First-principles data

The point defect Oᵢ in Pt (Fm-3m) (at 1 bar O₂, assuming no compound formation) was studied in r²SCAN (remark: this method missed its lab check on heats of solution; run without spin, though r2SCAN would give the crystal moments), where its log10 of the oxygen solubility (atoms per host atom) at 100 °C equals -24.6, its log10 of the oxygen solubility (atoms per host atom) at 400 °C equals -15.7 and its log10 of the oxygen solubility (atoms per host atom) at 800 °C equals -11.5.

Within r2SCAN+rVV10 on rescaled r2SCAN geometries, interstitial O in W (Pm-3n) (under 1 bar of O2, if no compound forms) (remark: the same calculation in r2SCAN missed its lab check on heats of solution) is found to have a log10 of the oxygen solubility (atoms per host atom) at 800 °C of -2.8.

Within RPBE, O trapped at a vacancy in Co (Fm-3m) (ferromagnetic, vacancies in equilibrium, under 1 bar each of H2O and H2, if no compound forms) (remark: not checked against measurements) is found to have a log10 of the oxygen solubility (atoms per host atom) at 100 °C of -42.5, a log10 of the oxygen solubility (atoms per host atom) at 400 °C of -24.0 and a log10 of the oxygen solubility (atoms per host atom) at 800 °C of -15.3.

Within RPBE on rescaled r2SCAN geometries, the point defect Oᵢ in WC (P-6m2) (in equilibrium with H₂O and H₂ at 1 bar each, compound phases excluded) (remark: not checked against measurements) is found to have a log10 of the oxygen solubility (atoms per host atom) at 100 °C of -66.6, a log10 of the oxygen solubility (atoms per host atom) at 400 °C of -38.2 and a log10 of the oxygen solubility (atoms per host atom) at 800 °C of -24.9.

Within PBEsol on rescaled r2SCAN geometries, the point defect Oᵢ in Ni₃Al (Pm-3m) (at 1 bar O₂, assuming no compound formation) (remark: not checked against measurements; run without spin, though r2SCAN would give the crystal moments; beyond the dilute limit, so only a formal value) is found to have a log10 of the oxygen solubility (atoms per host atom) at 100 °C of 0.3 and a log10 of the oxygen solubility (atoms per host atom) at 400 °C of -1.9.

Within PBEsol on rescaled r2SCAN geometries, the point defect Oᵢ in Mo₃Al (Pm-3n) (at 1 bar O₂, assuming no compound formation) (remark: not checked against measurements) is found to have a log10 of the oxygen solubility (atoms per host atom) at 100 °C of -4.1, a log10 of the oxygen solubility (atoms per host atom) at 400 °C of -4.2 and a log10 of the oxygen solubility (atoms per host atom) at 800 °C of -4.0.

One oxygen atom captured by a single vacancy in Hf (P6₃/mmc) (exposed to H₂O and H₂ at 1 bar each, equilibrium vacancy population, compound formation suppressed) was studied in r2SCAN+rVV10 on rescaled r2SCAN geometries (remark: not checked against measurements; a site further from the vacancy may bind it more; beyond the dilute limit, so only a formal value), where its log10 of the oxygen solubility (atoms per host atom) at 100 °C equals 15.6, its log10 of the oxygen solubility (atoms per host atom) at 400 °C equals 8.1 and its log10 of the oxygen solubility (atoms per host atom) at 800 °C equals 4.8.

The point defect Oᵢ in Mo₃Si (Pm-3n) (at 1 bar O₂, assuming no compound formation) was studied in PBEsol on rescaled r2SCAN geometries (remark: not checked against measurements), where its log10 of the oxygen solubility (atoms per host atom) at 100 °C equals -12.2, its log10 of the oxygen solubility (atoms per host atom) at 400 °C equals -8.7 and its log10 of the oxygen solubility (atoms per host atom) at 800 °C equals -7.0.

Within r2SCAN+rVV10 on rescaled r2SCAN geometries, one oxygen atom captured by a single vacancy in Ir (Fm-3m) (exposed to H₂O and H₂ at 1 bar each, equilibrium vacancy population, compound formation suppressed) (remark: not checked against measurements) is found to have a log10 of the oxygen solubility (atoms per host atom) at 100 °C of -58.1, a log10 of the oxygen solubility (atoms per host atom) at 400 °C of -32.8 and a log10 of the oxygen solubility (atoms per host atom) at 800 °C of -20.9.

Interstitial O in TiSi2 (Cmcm) (under 1 bar of O2, if no compound forms) was studied in r²SCAN (remark: not checked against measurements; beyond the dilute limit, so only a formal value), where its log10 of the oxygen solubility (atoms per host atom) at 100 °C equals 3.8, its log10 of the oxygen solubility (atoms per host atom) at 400 °C equals -0.1 and its log10 of the oxygen solubility (atoms per host atom) at 800 °C equals -1.9.

Within r2SCAN+rVV10 on rescaled r2SCAN geometries, the point defect Oᵢ in CuAl₂ (I4/mcm) (in equilibrium with H₂O and H₂ at 1 bar each, compound phases excluded) (remark: not checked against measurements; beyond the dilute limit, so only a formal value) is found to have a log10 of the oxygen solubility (atoms per host atom) at 100 °C of 22.0, a log10 of the oxygen solubility (atoms per host atom) at 400 °C of 11.1 and a log10 of the oxygen solubility (atoms per host atom) at 800 °C of 6.2.

Within r²SCAN, interstitial O in Ni3Si (Pm-3m) (under 1 bar each of H2O and H2, if no compound forms) (remark: not checked against measurements) is found to have a log10 of the oxygen solubility (atoms per host atom) at 100 °C of -46.9, a log10 of the oxygen solubility (atoms per host atom) at 400 °C of -27.0 and a log10 of the oxygen solubility (atoms per host atom) at 800 °C of -17.6.

Within PBEsol on rescaled r2SCAN geometries, the point defect Oᵢ in IrSi (Pnma) (at 1 bar O₂, assuming no compound formation) (remark: not checked against measurements) is found to have a log10 of the oxygen solubility (atoms per host atom) at 100 °C of -6.7, a log10 of the oxygen solubility (atoms per host atom) at 400 °C of -5.8 and a log10 of the oxygen solubility (atoms per host atom) at 800 °C of -5.4.

The point defect Oᵢ in ScAl (Pm-3m) (at 1 bar O₂, assuming no compound formation) was studied in r²SCAN (remark: not checked against measurements; beyond the dilute limit, so only a formal value), where its log10 of the oxygen solubility (atoms per host atom) at 100 °C equals 62.0, its log10 of the oxygen solubility (atoms per host atom) at 400 °C equals 32.4 and its log10 of the oxygen solubility (atoms per host atom) at 800 °C equals 18.8.

The point defect Oᵢ in Pd (Fm-3m) (in equilibrium with H₂O and H₂ at 1 bar each, compound phases excluded) was studied in r²SCAN (remark: this method missed its lab check on heats of solution; run without spin, though r2SCAN would give the crystal moments), where its log10 of the oxygen solubility (atoms per host atom) at 100 °C equals -40.3, its log10 of the oxygen solubility (atoms per host atom) at 400 °C equals -23.2 and its log10 of the oxygen solubility (atoms per host atom) at 800 °C equals -15.1.

Within PBEsol on rescaled r2SCAN geometries, one oxygen atom captured by a single vacancy in Nb (Im-3m) (exposed to H₂O and H₂ at 1 bar each, equilibrium vacancy population, compound formation suppressed) (remark: not checked against measurements) is found to have a log10 of the oxygen solubility (atoms per host atom) at 100 °C of -7.9, a log10 of the oxygen solubility (atoms per host atom) at 400 °C of -4.9 and a log10 of the oxygen solubility (atoms per host atom) at 800 °C of -3.4.

Within RPBE on rescaled r2SCAN geometries, one oxygen atom captured by a single vacancy in Al (Fm-3m) (vacancies in thermal equilibrium, O₂ partial pressure of 1 bar, neglecting compound formation) (remark: not checked against measurements; beyond the dilute limit, so only a formal value) is found to have a log10 of the oxygen solubility (atoms per host atom) at 100 °C of 29.4, a log10 of the oxygen solubility (atoms per host atom) at 400 °C of 14.6 and a log10 of the oxygen solubility (atoms per host atom) at 800 °C of 7.8.

One oxygen atom captured by a single vacancy in Ni (Fm-3m) (ferromagnetic phase, vacancy content at equilibrium, exposed to 1 bar of H₂O and 1 bar of H₂, barring compound precipitation) was studied in RPBE (remark: not checked against measurements), where its log10 of the oxygen solubility (atoms per host atom) at 100 °C equals -44.0, its log10 of the oxygen solubility (atoms per host atom) at 400 °C equals -24.8 and its log10 of the oxygen solubility (atoms per host atom) at 800 °C equals -15.7.

Within RPBE on rescaled r2SCAN geometries, O trapped at a vacancy in Ta (Im-3m) (vacancies in equilibrium, under 1 bar of O2, if no compound forms) (remark: not checked against measurements; beyond the dilute limit, so only a formal value) is found to have a log10 of the oxygen solubility (atoms per host atom) at 100 °C of 13.6, a log10 of the oxygen solubility (atoms per host atom) at 400 °C of 5.8 and a log10 of the oxygen solubility (atoms per host atom) at 800 °C of 2.3.

Within PBEsol on rescaled r2SCAN geometries, interstitial O in RuAl (Pm-3m) (under 1 bar each of H2O and H2, if no compound forms) (remark: not checked against measurements) is found to have a log10 of the oxygen solubility (atoms per host atom) at 100 °C of -24.7, a log10 of the oxygen solubility (atoms per host atom) at 400 °C of -14.6 and a log10 of the oxygen solubility (atoms per host atom) at 800 °C of -9.7.

Within PBEsol on rescaled r2SCAN geometries, interstitial O in V (Im-3m) (under 1 bar of O2, if no compound forms) (remark: the same calculation in r2SCAN missed its lab check on heats of solution; run without spin, though r2SCAN would give the crystal moments; beyond the dilute limit, so only a formal value) is found to have a log10 of the oxygen solubility (atoms per host atom) at 100 °C of 57.1, a log10 of the oxygen solubility (atoms per host atom) at 400 °C of 29.7 and a log10 of the oxygen solubility (atoms per host atom) at 800 °C of 17.1.

Interstitial O in Ni2Si (Pnma) (under 1 bar each of H2O and H2, if no compound forms) was studied in r2SCAN+rVV10 on rescaled r2SCAN geometries (remark: not checked against measurements), where its log10 of the oxygen solubility (atoms per host atom) at 100 °C equals -33.1, its log10 of the oxygen solubility (atoms per host atom) at 400 °C equals -19.3 and its log10 of the oxygen solubility (atoms per host atom) at 800 °C equals -12.8.

Within r2SCAN+rVV10 on rescaled r2SCAN geometries, the point defect Oᵢ in NiAl (Pm-3m) (at 1 bar O₂, assuming no compound formation) (remark: not checked against measurements; beyond the dilute limit, so only a formal value) is found to have a log10 of the oxygen solubility (atoms per host atom) at 100 °C of 4.8, a log10 of the oxygen solubility (atoms per host atom) at 400 °C of 1.3 and a log10 of the oxygen solubility (atoms per host atom) at 800 °C of -0.3.

Within r²SCAN, the point defect Oᵢ in Ru (P6₃/mmc) (at 1 bar O₂, assuming no compound formation) (remark: this method missed its lab check on heats of solution) is found to have a log10 of the oxygen solubility (atoms per host atom) at 100 °C of -20.9, a log10 of the oxygen solubility (atoms per host atom) at 400 °C of -13.8 and a log10 of the oxygen solubility (atoms per host atom) at 800 °C of -10.4.